{"formula": "ScWO4", "sg": "Pnc2, no. 30", "xc": "a study of an altermagnet's splitting in HSE06 (with r2SCAN+U's k-mesh correction)", "remark": "from a coarse k-mesh", "mean altermagnetic spin-splitting energy calculated with the HSE06 hybrid functional [eV]": 0.061}
{"formula": "TlVCl3", "sg": "Pnma, no. 62", "xc": "r2SCAN+U+rVV10", "crystal density [g/cc]": 4.91, "E_hull (compound itself excluded from the hull) [meV atom⁻¹]": -19}
{"formula": "SrCrF4", "sg": "I4/mcm, no. 140", "xc": "r2SCAN+U", "formation enthalpy [eV per atom]": -3.50}
{"formula": "Hf2ZrS", "sg": "R3m, no. 160", "xc": "r2SCAN", "formation enthalpy [eV per atom]": -0.79}
{"formula": "Y3Pt4Al4", "sg": "Immm, no. 71", "xc": "PBE", "shear modulus [GPa]": 30.9, "modulus of elasticity [GPa]": 85}
{"formula": "CsSrI3", "sg": "Pnma, no. 62", "xc": "r2SCAN+rVV10", "formation enthalpy [eV per atom]": -1.91}
{"formula": "Cs2LiVF6", "sg": "I4/mmm", "xc": "r2SCAN+rVV10", "maximum atomic magnetic moment μ_max [Bohr magnetons]": 1.52, "net magnetization [T]": 0.15, "energetic preference for ferromagnetism over the lowest-lying alternative ordering [meV per magnetic atom]": 0.0}
{"formula": "Th3Zn2Sn4", "sg": "I-42d", "xc": "r2SCAN", "volume per atom [Å³ per atom]": 26.1}
{"formula": "BiAuTe2", "sg": "Pnma, no. 62", "xc": "r2SCAN+rVV10", "formation enthalpy [eV per atom]": -0.09}
{"formula": "CsPdF5", "sg": "P1, no. 1", "case": "spin polarization neglected", "xc": "r2SCAN+rVV10", "formation enthalpy [eV per atom]": -2.06}
{"formula": "Cd2Si7P7Te2", "sg": "P-3, no. 147", "xc": "r2SCAN+rVV10", "calculated smallest valence-to-conduction band separation at the same k-point [eV]": 0.92}
{"formula": "Bi3Te3BrCl2", "sg": "P31m, no. 157", "xc": "r2SCAN+D3", "formation enthalpy [eV per atom]": -0.66}
{"formula": "Cs2S2O7", "sg": "C2, no. 5", "xc": "DD-r2SCANH with spin-orbit coupling", "difference between the lowest direct and fundamental band gaps (E_dir − Eg) in DD-r2SCANH [eV]": 0.02}
{"formula": "Be2PtS3", "sg": "P42/mmc", "xc": "r2SCAN", "net magnetic moment μ [Bohr magnetons per atom]": 0.00}
{"formula": "Mn2ScO5(OH)", "sg": "Cm, no. 8", "xc": "r2SCAN", "crystal density [g/cc]": 4.48, "E_hull (compound itself excluded from the hull) [meV atom⁻¹]": -5, "cohesive energy of the solid [eV per atom]": 5.33}
{"formula": "SrIr2P2", "sg": "P3221", "xc": "r2SCAN", "calculated VBM–CBM gap [eV]": 0.37}